Calculations on tetragonal LiPt4Cd3 (I4/mmm, No. 139) with PBEsol (remark: without LO-TO splitting) yield a top zone-centre optical mode of 359 cm^-1. With r2SCAN, we obtain for trigonal ZnCu3Sc2 (P-3m1, No. 164) (with the lattice vectors of Sc2Ir3Zn) an out-of-plane (c-axis) ρλ product of 9.040 10⁻¹⁶ Ω m². With r2SCAN, we obtain for Ba2Cd3Ge (R-3m) (remark: without LO-TO splitting) a top zone-centre optical mode of 137 cm^-1. With PET-OMat-S (machine-learned potential), we obtain for tetragonal CdLiCsS2 (I-4m2, No. 119) an average volume per atom of 26.7 Å3/atom. With PET-OMat-S (machine-learned potential), we obtain for RuSn2 (I4/mcm) (+0.8% biaxial strain in the (100) plane) (remark: without LO-TO splitting) a top zone-centre optical mode of 209 cm^-1. Calculations on monoclinic AuKBaF6 (C2, No. 5) with HSE06 yield a calculated band gap Eg of 3.63 eV. Calculations on Ag2CdGeSe2Te2 (C2) (+0.5% uniaxial strain along [010]) with PBEsol (remark: without LO-TO splitting) yield a top zone-centre optical mode of 248 cm^-1. Calculations on orthorhombic Ga2AlZn3Y6 (Immm, No. 71) (uniaxially strained by +3.6% along [001], zero transverse strain) with r2SCAN yield a DOS within ~0.4 eV of EF of 0.573 states/eV per atom, an E(ε) − E(0) of 11.56 meV/atom and a longitudinal stress in uniaxial tension (+) or compression (−) of 4.378 GPa. With BLYP, we obtain for rhombohedral La4Sr3O9 (R3, No. 146) (remark: doubtful: it includes the strain energy of another functional's geometry) a ΔEf of -3.32 eV per atom. Calculations on orthorhombic Al9NbTaW (Fmm2, No. 42) with GAM yield a DOS within ~0.4 eV of EF of 0.326 states/eV per atom. Calculations on rammelsbergite (NiAs2) with TM yield a DOS within ~0.2 eV of EF of 0.378 states/eV per atom. With r2SCAN, we obtain for cubic ZnHgRb2F6 (Fm-3m, No. 225) a calculated band gap Eg of 2.23 eV.